Computed values

Within PBEsol on rescaled r2SCAN geometries, a free-standing 0.92 nm diameter [2-1-10] nanowire of hexagonal TaN [No. 187] (18-atom Ta₉N₉ repeat unit, competing spin configuration, largest moment 0.25 μB, sum of moments 0.45 μB) (remark: functionals differ widely on its moments) is found to have an E − E_ref per 18-atom cell (ref. = spin state with local moments up to 0.19 μB and a summed moment of 0.28 μB) of 0.006 eV.